Simulation summary

At the RPBE level, a single Ir adatom at an A step (with a square microfacet) of Hf(0001) (remark: the same calculation in r2SCAN+rVV10 missed its lab check on barriers; the program warned about an electronic state; the slab's magnetism may be an artefact) shows a hopping barrier along the step's foot of 0.832 eV.